ScAlN2 (P-4m2) by AM05 → calculated lowest direct bandgap 2.872 eV
Pb3HgTe4 (R3m) by HSE → calculated lowest direct bandgap 1.232 eV
CsIF6 (R-3), ε_biax = -1% in the (10-10) plane by HSE → calculated lowest direct bandgap 5.286 eV
Ba2Y2Ag2SeS5 (Cm) by rev-vdW-DF2 → calculated lowest direct bandgap 1.084 eV
BiRhI6 (C2), -0.75% uniaxial strain along [100] by HSE06+D3(BJ) → calculated lowest direct bandgap 1.998 eV, E_strain 0.175 meV per atom, axial stress under uniaxial loading (tensile positive) -0.214 GPa
Ga4AlBAs6 (P3m1), on the lattice of Ga4AlBP6 by r²SCAN0 → calculated lowest direct bandgap 1.755 eV
CaCu2SiS4 (I-42m), +1.6% uniaxial strain parallel to [100] by QSGW → calculated lowest direct bandgap 3.798 eV
ZnCdSn2O6 (R3) by r²SCAN → calculated lowest direct bandgap 1.683 eV
MgZn5O6 (P31m) by r²SCAN → calculated lowest direct bandgap 1.671 eV
BCl3 (P6_3/m), at a pressure of 1 GPa by rVV10 → calculated lowest direct bandgap 4.645 eV
SrBaF4 (R-3m) by GGA-PBEsol → calculated lowest direct bandgap 6.762 eV
In2Al2P3Sb (R3m), ε_biax = +1% in the (11-20) plane by r²SCAN → calculated lowest direct bandgap 0.690 eV